First-principles data

thallium pertechnetate (TlTcO4) (Pnma) by HSE06 → calculated minimum vertical gap between the valence and conduction bands 3.45 eV, calculated band gap including spin-orbit coupling 3.29 eV
pyrite-type rhodium ditelluride, element: Te by r2SCAN+rVV10, harmonic → min. optical phonon freq. at Γ (DFT-r2SCAN, neg. if imag.) 68 cm-1, r2SCAN maximum zone-center phonon frequency without the nonanalytic correction 198 cm-1, r2SCAN frequency of the softest cell-doubling mode (imaginary shown as negative) 47 cm-1, most negative vibrational frequency with the r2SCAN meta-GGA (0 if all frequencies are real) 0 cm-1, maximum phonon frequency (r2SCAN) 198 cm-1, mode-averaged phonon frequency ω_avg from the r2SCAN meta-GGA 133 cm-1
PdPt2Ta (P21/m) by PBEsol → full-QHA αV/3 at room temperature (PBEsol) 8.1 ×10⁻⁶ K⁻¹, degree of compensation of positive thermal expansion by NTE modes at room temperature, calculated with PBEsol 0.0 %, PBEsol thermal expansion mismatch with 8 × 10⁻⁶/K (average linear coefficient from 300 to 1000 K) 0.1 ×10⁻⁶ K⁻¹
manganese(II) chloride (MnCl2) (P42/mnm) by time-dependent LDA → TDDFT principal electron energy-loss peak position 21.9 eV
AuGaMg2 (Fm-3m) by r²SCAN → solar-weighted absorptance of a planar surface 11 %, plasmonic quality factor −ε1/ε2 at 555 nm 3.89, spectral reflectance at 555 nm 91 %, T_vis (daylight, 10 nm thick film) 29 %, 555 nm reflectivity contrast between light polarizations 0 points
antimony oxychloride (SbOCl) (P21/c) by r2SCAN with spin-orbit coupling → spin splitting at the top of the valence band with the r2SCAN meta-GGA 0.000 meV, Rashba parameter at the VBM (r2SCAN) 0.00 eV Å, r2SCAN spin splitting at the conduction band minimum 0.000 meV, CBM Rashba splitting parameter calculated with r²SCAN 0.00 eV Å, r2SCAN VBM valley splitting 0.000 meV
CuLiRb2Te2 (P-4m2) by r2SCAN+rVV10 → formation enthalpy -0.92 eV/atom
SnO (P21/c) by r2SCAN with independent particles and optB86b-vdW's gap → high-frequency dielectric constant ε∞ in the independent-particle approximation 6.92, variation of the optical absorption onset with polarisation 0.76 eV
Ge3InSr4 (Imm2) by r²SCAN → smallest principal value of the phonon-limited resistivity tensor at room temperature 22.65 μΩ cm, ratio of the largest to the smallest principal resistivity 30.44, r2SCAN electron-phonon resistivity at 77 K in the Ziman approximation 9.58 μΩ cm, temperature coefficient of resistivity (TCR) due to electron-phonon scattering at room temperature, calculated with r2SCAN 0.35 % per K, Drude relaxation time at room temperature (r2SCAN) 14.5 fs, unscreened plasma frequency ωp from the r²SCAN functional 2.63 eV
zinc indium selenide (ZnIn2Se4) (R3m) by r2SCAN+rVV10 → VB1–VB2 splitting at the VBM 0.00 eV, smallest splitting between the lowest and next conduction bands near the conduction band minimum 1.35 eV, minimum energy spacing between the highest and second-highest valence bands near the band edge 0.00 eV, average effective mass of the heavier carrier 0.75 m_e, contrast between electron and hole directions 9.9
Cs2Cu3InS4 (C222) by r²SCAN → net magnetic moment μ 0.00 μ_B/atom
ordered SrGa1.25Al0.75O4 (P1) by r2SCAN, averaged at 300 K → ⟨mh*⟩ 11.96 m_e
C4ErNb3 (R-3m) by PBEsol → electron-phonon-coupling-weighted log-average phonon energy 29.1 meV, clean-limit London penetration depth 58 nm, superconducting coherence length in the clean limit 18 nm, superconducting gap variation over the Fermi surface 28 %, product λ⟨ω²⟩ of EPC constant and mean square phonon frequency 1656 meV²
Ni3Si7 (Im-3m) by r²SCAN → calculated band gap 0.00 eV
B4LiMn (Immm) by r²SCAN → V/N 7.9 Å3/atom
polyethylene (CH2) (Pnma) by r²SCAN → mass per unit volume 1.01 g/cc, decomposition energy (negative if stable) 36 meV atom⁻¹, cohesion energy 4.28 eV/atom
ordered Hf0.5Zr0.5AuGa (P-6m2) by r²SCAN → unscreened plasma frequency ωp from the r²SCAN functional 2.23 eV, 300 K resistivity of 8-nm-wide square nanowires calculated with the r²SCAN functional 105.8 μΩ cm, r2SCAN electron-phonon resistivity at 77 K in the Ziman approximation 10.37 μΩ cm, temperature coefficient of resistivity (TCR) due to electron-phonon scattering at room temperature, calculated with r2SCAN 0.35 % per K, Drude relaxation time at room temperature (r2SCAN) 18.2 fs, ratio of the largest to the smallest principal resistivity 2.13
beta-sodium disulfide by r²SCAN → electronic contribution to the dielectric constant 3.73, lowest optical phonon frequency 67 cm-1, maximum phonon frequency ω_max at Γ (with NAC) 450 cm-1, Na vibrational wavenumber (in phase with its own images) 171 cm-1
Li2ReAl2 (R-3m) by PBE → formation enthalpy -0.09 eV/atom
cubic niobium carbide by PBEsol → formation enthalpy -0.62 eV/atom [lab value: formation enthalpy -140.6 kJ/mol, or -0.7286 eV/atom (fcc, 298 K)]
C4N8Sr2Zr (Pmna) by r²SCAN → mass per unit volume 2.86 g/cc, decomposition energy (negative if stable) 20 meV atom⁻¹, cohesion energy 6.01 eV/atom
In4O4Si (I41/a) by r²SCAN → effective hole mass mh* along the direction of largest mass 1.52 m_e, VB1–VB2 splitting at the VBM 1.23 eV, smallest splitting between the lowest and next conduction bands near the conduction band minimum 0.47 eV, minimum energy spacing between the highest and second-highest valence bands near the band edge 0.87 eV, energy separation between the CBM and the opposite-spin conduction band edge 0.00 eV, abs(Ev↑ − Ev↓) 0.00 eV
chalcopyrite Sb2SiZn by r2SCAN+rVV10 → electron density-of-states effective mass 0.85 m_e, effective electron mass mn* in the direction of lowest mass 0.21 m_e, largest principal value of the conduction-band effective mass tensor 0.26 m_e, energy of the next band above the CBM at the same k-point, relative to the CBM 0.03 eV, hole DOS mass 0.37 m_e, effective hole mass mh* along the direction of smallest mass 0.25 m_e
tungsten thiotetrachloride (WSCl4) (I4) by r2SCAN+rVV10 → calculated band gap 2.09 eV